First-principles data

We ran DFT-PBE on Al substituting for Pb in PbTiO3 (space group P-1) (1 in 8) (remark: doubtful) and found that its net spin moment of the cell is 0.332 μB and its largest spin moment on one atom is 0.058 μB.
When gallium on the zinc site in hexagonal zinc telluride (space group #186) (+1% equibiaxial strain parallel to (0001), Ga doping level 5.56%) is calculated with HSE03, the net spin moment of the cell is 1 μB and the largest spin moment on one atom is 0.216 μB.